Q: What does r2SCAN+SOC give for a neutral indium-on-aluminum antisite defect (next to 6 In and 3 La) in trigonal LaInAl (space group P31m, trigonal) (27-atom cell, from the pure elements) (remark: doubtful: it includes the strain energy of another functional's geometry)?
A: The defect formation energy is -0.13 eV.

Q: What does PBE0 give for a neutral O vacancy (next to 1 Ni and 1 Sb) in Ba3NiSb2O9 (space group P-3m1) (30-atom cell)?
A: The calculated maximum gap around the Fermi energy is 1.450 eV, the calculated HOMO-LUMO energy gap ΔEHL is 1.450 eV, the total magnetic moment per cell is 4 Bohr magnetons and the maximum atom-resolved spin moment is 1.770 Bohr magnetons.

Task: estimate the DFT-r2SCAN result for a (10-10)-oriented surface of hexagonal Sc3PdAl3Si2 (space group P-62m, hexagonal) (22.8 Å film).
Answer: average nearest-neighbour interatomic distance 2.625 Å, extent of the slab's atomic coordinates along the surface normal 21.73 Å and minimum nearest-neighbour distance 2.529 Å

Task: estimate the MACE-MPA-0 (machine-learned potential) result for tetragonal Co4Pt5Ni4 (space group I4/m, tetragonal).
Answer: C44 123.3 GPa, polycrystalline Poisson's ratio ν (Hill average) 0.324, longitudinal sound speed in the polycrystalline material 4.920 km s⁻¹, transverse acoustic velocity vT in polycrystalline form 2.513 km s⁻¹ and Debye characteristic temperature from elastic data 356.1 K

Task: estimate the DFT-r2SCAN result for a neutral F vacancy in SrZn2F6 (space group P-31m) (27-atom cell, from the pure elements).
Answer: defect formation energy 5.87 eV

Task: estimate the DFT-PBEsol result for the (001) surface of ScMnGe (space group I4/mmm) (20.1 Å film).
Answer: total magnetic moment per atom 0.51 Bohr magnetons per atom

Task: estimate the N12 result for monoclinic GaAl2AsSb2 (space group Cm, monoclinic) (remark: without LO-TO splitting).
Answer: highest Γ-point phonon frequency 346 1/cm

Q: What does DFT-r2SCAN give for a (11-20)-oriented surface of trigonal Al4PAsSb2 (space group P3m1, trigonal) (10.3 Å film)?
A: The IP is 5.19 eV.